Simulation summary

gas-phase dissociative ionization e⁻ + TiCp(OH)3 → TiCp(OH)2 + OH⁺ + 2 e⁻
functional: B2GP-PLYP-D3(BJ)//ωB97X-D3(BJ)
remark: not checked against measurements
thermodynamic threshold energy at 0 K: 17.04 eV

the gas-phase dissociative ionization e⁻ + RuCpMe → RuMe⁺ + Cp + 2 e⁻
functional: CCSD(T)//ωB97X-D3(BJ)
remark: not checked against measurements; a large triples correction; a ground state's spin is unsure
thermodynamic threshold energy at 0 K: 11.67 eV

gas-phase dissociative ionization e⁻ + GeMe2F → GeMeF + CH3⁺ + 2 e⁻
functional: PBE0-D3(BJ)//ωB97X-D3(BJ)
remark: not checked against measurements
thermodynamic threshold energy at 0 K: 11.70 eV

the gas-phase dissociative electron attachment e⁻ + TaOF3 → TaF3⁻ + O
functional: PBE0-D3(BJ)//ωB97X-D3(BJ)
remark: not checked against measurements
thermodynamic threshold energy at 0 K: 7.16 eV

gas-phase dissociative electron attachment e⁻ + Ni(dmap) → Ni⁻ + dmap, dmap: 1-dimethylamino-2-propoxo
functional: B2GP-PLYP-D3(BJ)//ωB97X-D3(BJ)
remark: not checked against measurements; the double hybrid and the other functionals disagree; spin-contaminated; an electronic state is unsure
thermodynamic threshold energy at 0 K: 1.80 eV

the gas-phase dissociative electron attachment e⁻ + IrOBr3 → IrOBr2⁻ + Br
functional: B2GP-PLYP-D3(BJ)//ωB97X-D3(BJ)
remark: not checked against measurements
thermodynamic threshold energy at 0 K: -0.78 eV

gas-phase dissociative electron attachment e⁻ + SiF2(SMe) → SiF(SMe) + F⁻
functional: CCSD(T)//ωB97X-D3(BJ)
remark: not checked against measurements
thermodynamic threshold energy at 0 K: 1.27 eV

gas-phase negative ion formation via e⁻ + SiHBrI → SiHI⁻ + Br
functional: ωB97M-V//ωB97X-D3(BJ)
remark: not checked against measurements
thermodynamic threshold energy at 0 K: 1.07 eV